Simulation summary

missing O atom with N added, near the boundary of amorphous SiO2 on amorphous InGaZnO4 (0.8 Å into the a-InGaZnO4 from interface 1) was studied in r2SCAN (remark: one site in one model; a metastable level in HSE06; the glass itself may hold the carrier; includes a wider rearrangement of the stack; the same calculation in HSE06 missed its lab check), where its defect level (+2/+1) above EV of a-InGaZnO4 equals 1.02 eV.